DFT results

Within r2SCAN meta-GGA, ordered Na$_2$LiO$_5$S (I4/mmm) is found to have a calculated density of 2.61 g/cm^3, an energy relative to competing phases of 51 meV per atom and an E$_{coh}$ of 4.14 eV atom⁻¹.